DFT results

We ran r2SCAN on a (11-20) film of Ba$_3$Au (thickness of about 14 Å, with substitution of the outermost Au by Cu) and found that its workfunction is 2.4 eV. When the (001) surface of Mg5Pt2 (space group C2/c) (3.7 Å film) is calculated with mTASK, the workfunction is 2.5 eV. We ran HSEsol on a (010) slab of HfZr$_3$N$_2$ (space group Amm2) (slab thickness = 7.6 Å) and found that its workfunction is 3.4 eV. When a (001) slab of Mg$_5$Rh$_6$Cu (space group Immm) (slab thickness = 13.0 Å) is calculated with PBEsol, the workfunction is 4.2 eV. We ran LDA on a (11-20) film of sodium titanium disulfide (thickness of about 10 Å, with substitution of the outermost Na by Li) (remark: doubtful) and found that its workfunction is 4.5 eV. We ran r²SCAN+D3(BJ)-ATM on a (100) slab of Pd$_7$AlGe$_2$ (space group I4/mmm) (slab thickness = 4.0 Å) and found that its workfunction is 4.6 eV. We ran v2-sregTM on a (0001) slab of TiW$_3$ (space group R-3m) (slab thickness = 5.5 Å) and found that its workfunction is 4.0 eV. When a (100) slab of YCo$_2$AlC (space group Cmcm) (slab thickness = 7.6 Å) is calculated with HSE06, the workfunction is 4.1 eV.